intermetallic W2Mo8Cr (100) (space group C2/m), film thickness 15.3 Å; r2SCAN; work function Φ 4.2 eV
InAl3As3Sb (010) (space group Cm), film thickness 4.2 Å; HISS; theoretical minimum direct band gap 2.797 eV
copper platinum antimonide CuPtSb (space group Cmce), (001) surface, film thickness 9.7 Å; LDA (remark: doubtful: it includes the strain energy of another functional's geometry); surface energy per unit area 1.8 J/m²
intermetallic Y2Ag2Ga3 (space group C2/m); LDA (remark: doubtful: it includes the strain energy of another functional's geometry); ΔHf -0.5 eV per atom
intermetallic Ti2Sn (space group P63/mmc), Pb substitutional on Ti (11-fold site), 1/24 substitution; LDA; near-Fermi-level density of states (DOS, window half-width ≈ 0.4 eV) 1.010 states/eV per atom
SrGa6 (space group P4/nbm), (101) surface, 7.2 Å film; HISS (remark: doubtful: the cells may differ in a second way, such as a distortion that only some of them made, so their differences needn't come from the stated change); work function Φ 3.9 eV
barium strontium magnesium hydride BaSrMgH6 (space group P3m1); r²SCAN+D3(BJ) (remark: doubtful); electron effective mass 0.42 m₀
ScVFe2 (space group P4/mmm); r²SCAN+rVV10; near-Fermi-level density of states (DOS, window half-width ≈ 0.2 eV) 0.465 states/eV per atom
La6Sb2AsTe3 (space group P-1), neutral Te-on-Sb antisite defect, supercell size: 36 atoms, reference: pure elements; PBEsol; E_form -0.6 eV
Pt6Ni5P (space group Immm), (010) surface, 10.4 Å film; PBEsol; near-Fermi-level density of states (DOS, window half-width ≈ 0.2 eV) 1.449 states/eV per atom; spin polarisation of the electronic states near the Fermi level -55.06 %; largest on-site spin moment 0.798 Bohr magnetons
intermetallic NbAu2 (001) (space group Cmcm), film thickness 4.8 Å; r2SCAN; theoretical bandgap 0.0 eV
AlGa3Si2O10 (space group Cm); GW (G₀W₀@HSE06); theoretical bandgap 6.7 eV
intermetallic Y4SnBi2 (space group I-42d), Al substitutional on Sn, 1/4 substitution; PBEsol; near-Fermi-level density of states (DOS, window half-width ≈ 0.4 eV) 0.833 states/eV per atom
indium gallium aluminum nitride InGa3AlN5 (space group R3m), neutral N vacancy defect (site 3 of 5), 40-atom supercell; r2SCAN; average outward relaxation of the first-neighbor shell around the defect -0.046 Å; maximum host-atom displacement 0.134 Å
Bi3SbSe6 (010) (space group P21/m), film thickness 6.1 Å; r2SCAN (remark: doubtful: it includes the strain energy of another functional's geometry); surface energy per unit area 0.3 J/m²
fluorite-type platinum dialuminide, Zn substitutional on Al, 1/16 substitution; PBEsol; substitution energy 0.9 eV
intermetallic MgTaRh2 (space group P4/mmm); HSEsol+SOC; near-Fermi-level density of states (DOS, window half-width ≈ 0.2 eV) 0.495 states/eV per atom; average Fermi velocity 4.738 10⁵ m/s
platinum (space group Fm-3m), substitutional Bi, 1/27 substitution; vdW-DF2; near-Fermi-level density of states (DOS, window half-width ≈ 0.4 eV) 1.610 states/eV per atom
L21 MnPd2In (110), film thickness 4.5 Å; r2SCAN (remark: doubtful); near-Fermi-level density of states (DOS, window half-width ≈ 0.2 eV) 0.513 states/eV per atom
NiCu15 (space group P-6m2), neutral O interstitial, 48-atom cell, Cu-rich; PBEsol; E_form 0.0 eV
Y4RuCu2Zn (space group R-3m), (11-20) surface, 12.2 Å film; r2SCAN; work function Φ 3.3 eV
MgW2O6 (space group Pmn21), Sr substituting for Mg, 1 in 4; r²SCAN+SOC; near-Fermi-level density of states (DOS, window half-width ≈ 0.4 eV) 0.272 states/eV per atom
titanium tantalum germanide Ti3Ta3Ge4 (space group Amm2); PBEsol; theoretical bandgap 0.0 eV
MgY3N, (10-10) film, about 8 Å thick ({211} on the underlying cubic axes); r2SCAN; work function Φ 2.9 eV